r2SCAN+U+rVV10 predicts that Tl2AgCrCl6 [C2/m] has an absolute local spin moment on Cr including SOC of 2.77 μB.

r2SCAN+rVV10 gives BaSr2Sb2 [P-3m1] a magnitude of e²qQ/h at the Sr site of 17.3 MHz, a highest-frequency Sr NQR line of 2.89 MHz, an EFG Vzz (Sb) of 1.95 ×10²¹ V/m², a Sb quadrupolar asymmetry parameter ηQ of 0.00, a magnitude of e²qQ/h at the Sb site of 25.7 MHz and a highest-frequency Sb NQR line of 7.70 MHz.

r2SCAN gives Ca3IrSi3 [Cmcm] an Im ε_inter at ħω = 0.5 eV of 13, an Im ε_inter at ħω = 0.75 eV of 16, an Im ε_inter at ħω = 1 eV of 14, an Im ε_inter at ħω = 1.25 eV of 14, an Im ε_inter at ħω = 1.5 eV of 15 and an Im ε_inter at ħω = 2 eV of 15.

r2SCAN predicts that CaNiPd [Imma] has a C44 of 46.5 GPa, a C55 of 55.3 GPa and a C66 of 35.5 GPa.